At the PET-OMAD-S (machine-learned potential) level, ordered Zr₂In₀.₅Ga₀.₅ in I422, tetragonal (remark: without LO-TO splitting) shows a highest phonon wavenumber at q = 0 (without LO–TO splitting) of 234 cm-1.
At the DFT-r2SCAN level, ZnIn2SnN4 in I-4 (remark: without LO-TO splitting) shows a highest phonon wavenumber at q = 0 (without LO–TO splitting) of 623 cm-1.
At the PET-MAD-S 1.6+D3(BJ) (machine-learned potential) level, AgKLiTe₄V in I-4, tetragonal (on the lattice of KNaLiVTe4) (remark: without LO-TO splitting) shows a highest phonon wavenumber at q = 0 (without LO–TO splitting) of 301 cm-1.
According to DFT-r2SCAN, FeSiY in P4/nmm, tetragonal (remark: without LO-TO splitting) has a highest phonon wavenumber at q = 0 (without LO–TO splitting) of 386 cm-1.
At the Stillinger-Weber (force field) level, ordered ZnS₀.₇₅Te₀.₂₅ in R3m, rhombohedral (-3% uniaxial strain along [0001]) (remark: without LO-TO splitting) shows a highest phonon wavenumber at q = 0 (without LO–TO splitting) of 461 cm-1.
At the DFT-HSE06 level, InKSe in Cmcm, orthorhombic (on the lattice of KAuSe) (remark: without LO-TO splitting) shows a highest phonon wavenumber at q = 0 (without LO–TO splitting) of 218 cm-1.
At the DFT-r2SCAN level, Mg4S2SeTe in Cm (remark: without LO-TO splitting) shows a highest phonon wavenumber at q = 0 (without LO–TO splitting) of 341 cm-1.
According to DFT-PBEsol, ordered Cs₀.₅Rb₀.₅Br in R-3m, rhombohedral (remark: without LO-TO splitting) has a highest phonon wavenumber at q = 0 (without LO–TO splitting) of 85 cm-1.
According to DFT-r2SCAN, CoCu₅ in P4/mmm, tetragonal (on the lattice of CoPt5) (remark: without LO-TO splitting) has a highest phonon wavenumber at q = 0 (without LO–TO splitting) of 134 cm-1.
At the rVV10 level, HfPt₂Se₈Sn in P2/m, monoclinic (+2.4% uniaxial strain along [100]) (remark: without LO-TO splitting) shows a highest phonon wavenumber at q = 0 (without LO–TO splitting) of 214 cm-1.
At the r2SCAN+rVV10 level, ordered Hf₀.₅Ti₀.₅S₂ in C2/c, monoclinic (on the lattice of HfZrS4) (remark: without LO-TO splitting) shows a highest phonon wavenumber at q = 0 (without LO–TO splitting) of 327 cm-1.
According to DFT (LDA), Ag₃Zn in Pm-3m, cubic (remark: without LO-TO splitting) has a highest phonon wavenumber at q = 0 (without LO–TO splitting) of 189 cm-1.
At the HISS level, Mg2C3 in C2/m (+1.5% biaxial strain in the (100) plane) (remark: without LO-TO splitting) shows a highest phonon wavenumber at q = 0 (without LO–TO splitting) of 1768 cm-1.
At the DFT-PBEsol level, ZrGaAl2 in I4/mmm (remark: without LO-TO splitting) shows a highest phonon wavenumber at q = 0 (without LO–TO splitting) of 305 cm-1.
According to DFT-HSE06, AgSbSn in F-43m, cubic (remark: without LO-TO splitting) has a highest phonon wavenumber at q = 0 (without LO–TO splitting) of 107 cm-1.
At the PET-MAD-S 1.6+D3(BJ) (machine-learned potential) level, AtH₂Na₃ in I4/mmm, tetragonal (remark: without LO-TO splitting) shows a highest phonon wavenumber at q = 0 (without LO–TO splitting) of 795 cm-1.